Within r2SCAN, the (0001) surface plane of NaGeAs (P63mc, #186) is found to have a surface energy of 0.5 J/m2.
Within r2SCAN, the (015) surface plane of VMn2B4 (Immm, #71) is found to have a surface energy of 2.8 J/m2.